{"compound": "chromium monogermanide (CrGe)", "system": "(10-10) film, about 12 Å thick", "method": "LDA", "work function [eV]": 4.4}
{"compound": "Hf3Sn2S5Se5", "space_group": "P3m1", "system": "gallium dopant on a tin site (site 2 of 2), 1 in 6", "method": "rVV10", "remark": "doubtful", "substitution energy [eV]": 0.4}
{"compound": "TiPtIn", "space_group": "P-62m", "method": "r²SCAN", "density of states within about 0.4 eV of the Fermi level [states/eV per atom]": 0.455, "spin polarisation near the Fermi level [%]": 28.73, "shear modulus (Hill average) [GPa]": 58.96, "Young's modulus (Hill average) [GPa]": 156.5, "elastic constant C11 [GPa]": 254.5, "elastic constant C12 [GPa]": 135.2}
{"compound": "Au12Ag3Cu", "space_group": "P4/mmm", "system": "neutral Ag interstitial, 32-atom cell", "method": "r2SCAN+SOC", "density of states within about 0.4 eV of the Fermi level [states/eV per atom]": 0.266}
{"compound": "La8PtAs3Te4", "space_group": "R-3m", "system": "bromine dopant on a tellurium site (site 1 of 2), 1 in 8", "method": "BEEF-vdW", "density of states within about 0.4 eV of the Fermi level [states/eV per atom]": 0.715}
{"compound": "In4GaAs3Sb2", "space_group": "Cm", "method": "PET-OMAD-S+D3(BJ) (machine-learned potential)", "lowest optical phonon at the zone centre (negative if imaginary) [cm⁻¹]": 37.01}
{"compound": "NbMo3", "space_group": "Immm", "method": "optB88-vdW", "density of states within about 0.4 eV of the Fermi level [states/eV per atom]": 0.548}
{"compound": "(010) Hf4TiC2N3 surface", "space_group": "Immm", "system": "9.0 Å film", "method": "PBEsol", "work function [eV]": 3.0}
{"compound": "(010) Y4N2S2Se surface", "space_group": "C2/m", "system": "3.8 Å film", "method": "PBEsol", "surface energy [J/m²]": 0.9}
{"compound": "Ca3ZnO4", "space_group": "Pmn21", "system": "N substituting for O (site 3 of 3), 1 in 16", "method": "HSE06", "remark": "doubtful", "calculated widest gap near the Fermi level [eV]": 2.321}
{"compound": "Mg6Pd5Sn", "space_group": "Immm", "system": "(001) surface, 13.3 Å film", "method": "r²SCAN", "calculated band gap [eV]": 0.0}
{"compound": "Pb6SnSe4Te3", "space_group": "Cm", "system": "neutral selenium antisite on the lead site (site 4 of 6), 42-atom cell", "method": "LDA", "remark": "doubtful: the moment doesn't fit the electron count, so bands are partly filled on this k-mesh", "net spin moment of the cell [μB]": 0.888, "largest spin moment on one atom [μB]": 0.335}
{"compound": "In6N2P3As", "space_group": "Cm", "system": "tellurium dopant on an arsenic site, 1 in 4", "method": "r²SCAN", "lattice constant a [Å]": 6.907, "lattice constant b [Å]": 12.03, "lattice constant c [Å]": 6.890, "mean distance from the doped site to its 4 nearest neighbours [Å]": 2.894, "change in volume per atom [%]": 1.215}
{"compound": "In4Al4P6SbAs", "space_group": "Cm", "method": "PET-MAD-S 1.6 (machine-learned potential)", "bulk modulus [GPa]": 66}
{"compound": "Ca3Zn", "space_group": "Cmcm", "method": "r2SCAN+D3(BJ)", "density of states within about 0.4 eV of the Fermi level [states/eV per atom]": 0.985}
{"compound": "Ba3Cu2Fe2O5Se2", "space_group": "I4/mmm", "system": "neutral iron antisite on the copper site, 28-atom cell", "method": "r²SCAN", "remark": "not the ground state", "density of states within about 0.4 eV of the Fermi level [states/eV per atom]": 0.253, "spin polarisation near the Fermi level [%]": -81.91, "net spin moment of the cell [μB]": 22.81, "largest spin moment on one atom [μB]": 3.791}